First-principles data

crystal, symmetry, system, method, remark, result
orthorhombic Hf0.5Zr0.5O2(100) on amorphous SiO2, -, Si atom (bonded to 3 O at 1.62 to 1.63 Å and 1 Si at 2.40 Å; 1.2 Å from the defect's centre; 2.9 Å into the amorphous SiO2 from the interface) at an O vacancy (charge 0; 1.9 Å into the amorphous SiO2 from the interface) in a stack, HSE06 ΔSCF, atoms' shifts narrowly missed their lab check; one small model of the interface; the alloy is an ordered stand-in; the frozen core made Si's shifts 12% too large in test molecules, "Si 2p BE shift (reference: mean peak position inside the amorphous SiO₂, defect absent) -0.61 eV"
4H-silicon carbide, -, "complex formed by Ge at the Si position and a vacancy on the C sublattice (GeSi–VC), 4H polytype, charge -2, on the C site with 4 Si at 1.89 Å and the Si site with 4 C at 1.89 to 1.90 Å, atom: Si with 3 C at 2.05 to 2.14 Å, 2 Si at 2.47 Å and 1 Ge at 2.55 Å, 1.3 Å from the defect", PBEsol ΔSCF on r²SCAN geometries, such values missed their lab check; the frozen core may make Si's shifts 10 to 20% too large, Si 2p binding energy shift with respect to the corresponding site in the pristine bulk -1.20 eV; Si 2p core-level binding energy shift relative to the average over Si sites in the perfect crystal -1.17 eV
nitrided SiO2 on the polar faces of 4H-SiC, -, Si atom (bonded to 3 O at 1.65 to 1.66 Å and 1 Si at 2.58 Å; 1.6 Å from the defect's centre; 5.2 Å into the amorphous SiO2 from the interface at the Si face (0001) of 4H-SiC) at an O vacancy (charge 0; 3.9 Å into the amorphous SiO2 from the interface at the Si face (0001) of 4H-SiC) in a stack, HSE06 ΔSCF, atoms' shifts narrowly missed their lab check; one small model of the interface; the frozen core made Si's shifts 12% too large in test molecules; includes this model's interface dipole, ΔBE(Si 2p) vs. the interior average of defect-free 4H-SiC 2.17 eV
structural model 3 of SiO₂ on (001)-oriented Si, -, Si atom (bonded to 3 O at 1.63 to 1.65 Å and 1 Si at 2.53 Å; 1.3 Å from the defect's centre; 4.6 Å into the amorphous SiO2 from the interface) at an O vacancy (charge 0; 5.6 Å into the amorphous SiO2 from the interface) in a stack, PBEsol ΔSCF on HSE06 geometries, atoms' shifts narrowly missed their lab check; one small model of the interface; the frozen core made Si's shifts 12% too large in test molecules, "change in the same atom's Si 2p binding energy on introducing the defect -0.57 eV; initial-state contribution to the Si 2p core-level shift relative to the same atom without the defect -0.03 eV; Si 2p ΔBE, final-state part (with defect minus without, same atom) -0.54 eV"
HfSiO4, I41/amd, "N on O's site next to Si on Hf's site, charge -1, atom: Si with 1 N at 1.71 Å, 4 O at 1.74 to 2.06 Å and 1 Si at 2.61 Å, part of the defect", HSE06 ΔSCF on r²SCAN geometries, such values missed their lab check; the frozen core may make Si's shifts 10 to 20% too large, Si 2p binding energy shift with respect to the pristine bulk 1.26 eV
Si(001) with an overlayer of Si₄O₅N₂, -, "Si atom (bonded to 1 F at 1.62 Å, 1 O at 1.62 Å and 2 Si at 2.32 to 2.35 Å; bonded to the added F; 1.1 Å into the Si from the interface) at a regular Si-Si bond with added F (charge 0; spin moment 1 μB; 0.9 Å into the Si from the interface) in a stack", r²SCAN ΔSCF on HSE06 geometries, atoms' shifts narrowly missed their lab check; one small model of the interface; the mean of any spin-split line; a bond of the stack has broken; the frozen core made Si's shifts 12% too large in test molecules, change in the same atom's Si 2p binding energy on introducing the defect 0.90 eV
ZrO₂/SiO₂ gate stack on Si(001), -, Si atom (bonded to 4 Si at 2.35 Å; 2.7 Å from the defect's centre; 7.1 Å into the Si from the Si/SiO2 interface at the channel's lower face) at interstitial H (charge -1; 7.4 Å into the Si from the Si/SiO2 interface at the channel's lower face) in a stack, HSE06 ΔSCF, atoms' shifts narrowly missed their lab check; one small model of the interface; the frozen core made Si's shifts 12% too large in test molecules, change in the same atom's Si 2p binding energy on introducing the defect -0.48 eV
Si3N4 on Si(111), -, Si atom (bonded to 4 N at 1.71 to 1.76 Å; 3.2 Å from the defect's centre; 4.7 Å into the amorphous Si3N4 from the interface) at an N vacancy (charge +1; 3.6 Å into the amorphous Si3N4 from the interface) in a stack, r²SCAN ΔSCF on HSE06 geometries, atoms' shifts narrowly missed their lab check; one small model of the interface; atoms move off their sites; the frozen core made Si's shifts 12% too large in test molecules; includes this model's interface dipole, Si 2p binding energy shift with respect to the average in the interior of defect-free silicon 3.51 eV
HfO₂ with an interfacial layer of SiO₂ on Si₀.₇₅Ge₀.₂₅(001) strained to match silicon, -, "Si atom (bonded to 1 F at 1.63 Å, 1 O at 1.65 Å, 1 Si at 2.35 Å and 1 Ge at 2.43 Å; bonded to the added F; 0.3 Å into the Si0.75Ge0.25 from the Si0.75Ge0.25/SiO2 interface at the channel's upper face) at an O vacancy with added 2 F (charge 0; 0.2 Å into the Si0.75Ge0.25 from the Si0.75Ge0.25/SiO2 interface at the channel's upper face) in a stack", PBEsol ΔSCF on HSE06 geometries, atoms' shifts narrowly missed their lab check; one small model of the interface; the alloy is an ordered stand-in; the frozen core made Si's shifts 12% too large in test molecules, "Si 2p binding energy minus its average over interior sites of the Si₀.₇₅Ge₀.₂₅ without the defect 2.00 eV; initial-state component of the Si 2p binding-energy shift, referenced to the average peak position inside the pristine Si₀.₇₅Ge₀.₂₅ 1.42 eV; Si 2p CLS, final-state term (zero at the mean line inside defect-free Si₀.₇₅Ge₀.₂₅) 0.58 eV"
Si(001) channel with La-doped HfO₂/SiO₂ as gate dielectric, -, Si atom (bonded to 2 O at 1.63 to 1.65 Å and 2 Si at 2.36 to 2.38 Å; bonded to the added O; 0.4 Å into the Si from the Si/SiO2 interface at the channel's lower face) at a Si dangling bond (backed by two Si and one O) with added OH (charge 0; 0.7 Å into the amorphous SiO2 from the Si/SiO2 interface at the channel's lower face) in a stack, HSE06 ΔSCF, atoms' shifts narrowly missed their lab check; one small model of the interface; the frozen core made Si's shifts 12% too large in test molecules, Si 2p binding energy shift with respect to the average in the interior of defect-free silicon 1.60 eV
non-crystalline Al₂O₃ layer over a non-crystalline SiO₂ underlayer, -, Si atom (bonded to 3 O at 1.61 to 1.64 Å and 1 Si at 2.44 Å; 1.4 Å from the defect's centre; 4.3 Å into the amorphous SiO2 from the interface) at an O vacancy (charge 0; 4.8 Å into the amorphous SiO2 from the interface) in a stack, PBEsol ΔSCF on HSE06 geometries, atoms' shifts narrowly missed their lab check; one small model of the interface; the frozen core made Si's shifts 12% too large in test molecules, "change in the same atom's Si 2p binding energy on introducing the defect -0.56 eV; initial-state contribution to the Si 2p core-level shift relative to the same atom without the defect -0.09 eV; Si 2p ΔBE, final-state part (with defect minus without, same atom) -0.47 eV"
fully strained Si on Si₀.₇₅Ge₀.₂₅(001), -, Si atom (bonded to 3 Si at 2.35 to 2.37 Å and 1 Ge at 2.40 Å; 2.4 Å from the defect's centre; 7.6 Å into the Si0.75Ge0.25 from the other interface) at interstitial H (charge -1; 7.7 Å into the Si0.75Ge0.25 from the interface) in a stack, HSE06 ΔSCF, atoms' shifts narrowly missed their lab check; one small model of the interface; the frozen core made Si's shifts 12% too large in test molecules, Si 2p binding energy minus its average over interior sites of the Si₀.₇₅Ge₀.₂₅ without the defect -0.33 eV
non-crystalline SiO₂ layer over a non-crystalline InGaZnO₄ underlayer, -, Si atom (bonded to 3 O at 1.61 to 1.65 Å and 1 S at 2.13 Å; bonded to the added S; 0.2 Å into the amorphous SiO2 from the interface) at an O vacancy with added S (charge 0; 0.7 Å into the amorphous InGaZnO4 from the interface) in a stack, PBEsol ΔSCF on HSE06 geometries, atoms' shifts narrowly missed their lab check; one small model of the interface; the frozen core made Si's shifts 12% too large in test molecules, "change in the same atom's Si 2p binding energy on introducing the defect -0.14 eV; initial-state contribution to the Si 2p core-level shift relative to the same atom without the defect 0.11 eV; Si 2p ΔBE, final-state part (with defect minus without, same atom) -0.25 eV"
coherent epitaxial Si₀.₅Ge₀.₅ film on Si(001), -, Si atom (bonded to 2 Si at 2.33 to 2.35 Å and 2 Ge at 2.39 to 2.42 Å; 3.9 Å from the defect's centre; 4.8 Å into the Si0.5Ge0.5 from the interface) at a Si vacancy (charge 0; 7.7 Å into the Si0.5Ge0.5 from the interface) in a stack, r²SCAN ΔSCF on HSE06 geometries, atoms' shifts narrowly missed their lab check; one small model of the interface; the frozen core made Si's shifts 12% too large in test molecules, Si 2p binding energy minus its average over interior sites of the Si₀.₅Ge₀.₅ without the defect -0.17 eV
a-HfO₂/a-SiO₂ capacitor with TiN(001) top and bottom electrodes and an extra 1.7 O atoms per nm², -, Si atom (bonded to 3 O at 1.61 to 1.67 Å and 1 Si at 2.41 Å; 1.5 Å from the defect's centre; 4.2 Å into the amorphous SiO2 from the electrode's outer plane) at an O vacancy (4.1 Å into the amorphous SiO2 from the electrode's outer plane) in a stack, LAK ΔSCF on r²SCAN geometries, "atoms' shifts narrowly missed their lab check; one small model of the interface; the stack has a lower, rebuilt form; the frozen core made Si's shifts 12% too large in test molecules", change in the same atom's Si 2p binding energy on introducing the defect -0.77 eV
A-type lanthana, -, "complex formed by N at the O position and Si at the La position (NO–SiLa), charge -2, on the O site with 6 La at 2.73 Å, atom: Si with 2 O at 1.76 Å, 1 N at 1.81 Å and 4 La at 3.20 to 3.25 Å, part of the defect", r²SCAN ΔSCF, such values missed their lab check; the frozen core may make Si's shifts 10 to 20% too large, "Si 2p XPS chemical shift vs. Si on the La site (q = +1) -2.45 eV; Si 2p BE shift due to initial-state effects, relative to the Si-on-La defect at q = +1 -1.59 eV; final-state contribution to the Si 2p core-level shift relative to Si on the La site in charge state +1 -0.86 eV"
amorphous SiO2 between Ru(0001) electrodes with 1.1 more O per nm², -, Si atom (bonded to 3 O at 1.61 to 1.67 Å and 1 Si at 2.51 Å; 1.2 Å from the defect's centre; 3.5 Å into the amorphous SiO2 from the electrode's outer plane) at an O vacancy (3.8 Å into the amorphous SiO2 from the electrode's outer plane) in a stack, LAK ΔSCF on r²SCAN geometries, atoms' shifts narrowly missed their lab check; one small model of the interface; the shift's zero is unsure by a few tenths of an eV; the frozen core made Si's shifts 12% too large in test molecules, Si 2p binding energy minus its average over sites 3 to 5.5 Å from the metal in amorphous SiO₂ without the defect -1.68 eV
diamond cubic Si, Fd-3m, "In on Si's site next to interstitial Ni, charge -1, atom: Si with 3 Si at 2.32 to 2.33 Å and 1 In at 2.53 Å, 2.5 Å from the defect", r²SCAN ΔSCF, such values missed their lab check; one k-point can split like atoms by about 0.3 eV; the frozen core may make Si's shifts 10 to 20% too large, Si 2p binding energy shift with respect to the pristine bulk -0.84 eV; initial-state contribution to the Si 2p core-level shift relative to the perfect crystal -0.76 eV; final-state term of the Si 2p CLS (referenced to the defect-free bulk) -0.08 eV
Si3N4 on the polar faces of GaN, -, Si atom (bonded to 3 N at 1.75 to 1.85 Å and 2 Si at 2.28 to 2.47 Å; 1.3 Å from the defect's centre; 4.7 Å into the amorphous Si3N4 from the interface at the N face (000-1) of GaN) at an N vacancy (charge -1; 5.3 Å into the amorphous Si3N4 from the interface at the N face (000-1) of GaN) in a stack, PBEsol ΔSCF on HSE06 geometries, atoms' shifts narrowly missed their lab check; one small model of the interface; the frozen core made Si's shifts 12% too large in test molecules, "change in the same atom's Si 2p binding energy on introducing the defect -1.53 eV; initial-state contribution to the Si 2p core-level shift relative to the same atom without the defect -1.10 eV; Si 2p ΔBE, final-state part (with defect minus without, same atom) -0.43 eV"
SiO2 on Si0.75Ge0.25(110) strained to Si, -, "Si atom (bonded to 3 Si at 2.35 to 2.37 Å; 0.0 Å from the defect's centre; 0.6 Å into the Si0.75Ge0.25 from the interface) at a Si dangling bond (backed by three Si, a centre of the Pb family) (charge -1; 0.6 Å into the Si0.75Ge0.25 from the interface) in a stack", r²SCAN ΔSCF on HSE06 geometries, atoms' shifts narrowly missed their lab check; one small model of the interface; the frozen core made Si's shifts 12% too large in test molecules, Si 2p binding energy minus its average over interior sites of the Si₀.₇₅Ge₀.₂₅ without the defect -1.49 eV
cubic yttria, -, "complex formed by N at the O position and Si at the Y position (NO–SiY), charge +2, on the Y site with 6 O at 2.25 to 2.33 Å, atom: Si with 3 O at 1.67 to 1.68 Å and 1 N at 1.74 Å, part of the defect", HSE06 ΔSCF on r²SCAN geometries, such values missed their lab check; the frozen core may make Si's shifts 10 to 20% too large, Si 2p XPS chemical shift vs. Si on the Y site (q = +1) -0.11 eV
SiO₂/GaN(11̄00), -, Si atom (bonded to 3 O at 1.58 to 1.71 Å and 1 N at 1.82 Å; 2.7 Å from the defect's centre; 0.9 Å into the amorphous SiO2 from the interface) at an O vacancy (charge +2; 1.4 Å into the amorphous SiO2 from the interface) in a stack, r²SCAN ΔSCF on HSE06 geometries, atoms' shifts narrowly missed their lab check; one small model of the interface; the frozen core made Si's shifts 12% too large in test molecules, change in the same atom's Si 2p binding energy on introducing the defect 1.23 eV
amorphous ZrO2 on amorphous SiO2, -, Si atom (bonded to 1 H at 1.44 Å and 3 O at 1.60 to 1.64 Å; bonded to the added H; 3.0 Å into the amorphous SiO2 from the interface) at interstitial H (charge -1; 2.5 Å into the amorphous SiO2 from the interface) in a stack, PBEsol ΔSCF on HSE06 geometries, atoms' shifts narrowly missed their lab check; one small model of the interface; the frozen core made Si's shifts 12% too large in test molecules; not converged with the cell's size, change in the same atom's Si 2p binding energy on introducing the defect -0.81 eV; initial-state contribution to the Si 2p core-level shift relative to the same atom without the defect -0.90 eV
w-aluminum nitride, -, "complex formed by Be at the Al position and Si at the Al position (BeAl–SiAl), charge 0, atom: Si with 4 N at 1.74 to 1.80 Å, part of the defect", r²SCAN ΔSCF, such values missed their lab check; the frozen core may make Si's shifts 10 to 20% too large, "Si 2p XPS chemical shift vs. Si on the Al site (q = +1) -0.68 eV; Si 2p BE shift due to initial-state effects, relative to the Si-on-Al defect at q = +1 -0.68 eV; final-state contribution to the Si 2p core-level shift relative to Si on the Al site in charge state +1 0.00 eV"
cubic indium phosphide, "F4̄3m, #216", "complex formed by Si at the In position and a vacancy on the P sublattice (SiIn–VP), charge 0, atom: Si with 3 P at 2.34 to 2.35 Å, part of the defect", r²SCAN ΔSCF, such values missed their lab check; one k-point can split like atoms by about 0.3 eV; the frozen core may make Si's shifts 10 to 20% too large, "Si 2p XPS chemical shift vs. Si on the In site (q = +1) -1.66 eV; Si 2p BE shift due to initial-state effects, relative to the Si-on-In defect at q = +1 -1.62 eV; final-state contribution to the Si 2p core-level shift relative to Si on the In site in charge state +1 -0.04 eV"
Si₃N₄ with an overlayer of SiO₂, -, Si atom (bonded to 2 O at 1.65 to 1.66 Å and 2 N at 1.70 to 1.71 Å; 1.6 Å from the defect's centre; 1.3 Å into the amorphous Si3N4 from the interface) at an O vacancy (charge +2; 0.2 Å into the amorphous SiO2 from the interface) in a stack, r²SCAN ΔSCF on HSE06 geometries, atoms' shifts narrowly missed their lab check; one small model of the interface; the defect has rebonded away from its first site; the frozen core made Si's shifts 12% too large in test molecules; not converged with the cell's size, "Si 2p BE shift (reference: mean peak position inside the amorphous Si₃N₄, defect absent) 2.17 eV"
Si(001) with an overlayer of Al₂O₃, -, Si atom (bonded to 4 Si at 2.35 to 2.37 Å; 5.6 Å from the defect's centre; 8.6 Å into the Si from the other interface) at interstitial H (charge -1; 7.4 Å into the Si from the interface) in a stack, HSE06 ΔSCF, atoms' shifts narrowly missed their lab check; one small model of the interface; the frozen core made Si's shifts 12% too large in test molecules, change in the same atom's Si 2p binding energy on introducing the defect -0.35 eV
Al₀.₂₅Ga₀.₇₅N capped with Si₃N₄ on its polar surfaces, -, Si atom (bonded to 3 N at 1.76 to 1.83 Å and 1 Si at 2.58 Å; 1.3 Å from the defect's centre; 3.3 Å into the amorphous Si3N4 from the interface at the N face (000-1) of Al0.25Ga0.75N) at an N vacancy (charge +1; 4.0 Å into the amorphous Si3N4 from the interface at the N face (000-1) of Al0.25Ga0.75N) in a stack, r²SCAN ΔSCF on HSE06 geometries, atoms' shifts narrowly missed their lab check; one small model of the interface; the frozen core made Si's shifts 12% too large in test molecules, "Si 2p BE shift (reference: mean peak position inside the amorphous Si₃N₄, defect absent) -0.47 eV"
diamond (carbon), -, "complex formed by a substitutional Be atom and a substitutional Si atom (BeC–SiC), charge 0, atom: Si with 6 C at 1.80 to 2.27 Å and 1 Be at 1.95 Å, part of the defect", PBEsol ΔSCF on r²SCAN geometries, such values missed their lab check; one k-point can split like atoms by about 0.3 eV; the frozen core may make Si's shifts 10 to 20% too large, Si 2p XPS chemical shift vs. Si on the C site (q = 0) 0.84 eV
zincblende aluminum arsenide, -, "complex formed by Si at the Al position and a vacancy on the As sublattice (SiAl–VAs), charge 0, atom: Si with 3 As at 2.46 Å, part of the defect", PBEsol ΔSCF on r²SCAN geometries, such values missed their lab check; one k-point can split like atoms by about 0.3 eV; the frozen core may make Si's shifts 10 to 20% too large, Si 2p XPS chemical shift vs. Si on the Al site (q = +1) -1.44 eV
alpha-Al2O3, R-3c, "Ca on Al's site next to Si on Al's site, charge -2, atom: Si with 3 O at 1.67 to 1.74 Å, part of the defect", PBEsol ΔSCF on r²SCAN geometries, such values missed their lab check; the frozen core may make Si's shifts 10 to 20% too large, Si 2p XPS chemical shift vs. Si on the Al site (q = +1) -3.60 eV
TiN(001)/a-SiO₂/TiN(001) stack with 1.7 extra O atoms per nm², -, Si atom (bonded to 4 O at 1.58 to 1.69 Å; bonded to the added O; 2.8 Å into the amorphous SiO2 from the electrode's outer plane) at interstitial O (1.8 Å into the amorphous SiO2 from the electrode's outer plane) in a stack, r²SCAN ΔSCF, atoms' shifts narrowly missed their lab check; one small model of the interface; the frozen core made Si's shifts 12% too large in test molecules, change in the same atom's Si 2p binding energy on introducing the defect 0.13 eV